| compound | case | method | remark | ⟨ICOHP⟩ of Cl–Ga bonds, added Cl bound to 1 Ga [eV] | average covalent bond order ICOBI between Cl and Ga for newly added Cl bonded to 1 Ga |
|---|---|---|---|---|---|
| GaAs (110) surface, bare before adsorption, with 1.5 × 10¹⁴ Cl atoms/cm² adsorbed | 1.35 nm² cell | r2SCAN+rVV10 | from a provisional projection | -6.48 | 0.88 |